Calculated properties

formula, system, theory, remark, energy relative to the bulk rutile (P42/mnm) phase and free HF and H2O at 0 K [meV per cation], energy of the parent bulk crystal relative to bulk rutile (P42/mnm) [meV per cation]
self-standing TiO2(100) film of 6 cationic layers derived from the bulk brookite structure, "indices w.r.t. 9.2×5.4×5.1 Å cell, O swapped for 2 F on both sides, 1× per side per 28 Å²", HSE06 on r2SCAN+rVV10 geometries, not checked against measurements; these methods wrongly put other TiO2 phases below rutile, -19.5, -41.7